Simulation summary

[r²SCAN+rVV10] rock-salt SrTe (Fm-3m), (210) surface, ending in half a plane of SrTe over SrTe: position of filled surface states above the valence band edge = 0.12 eV, direction-averaged surface stress (tensile positive) = 0.5 N/m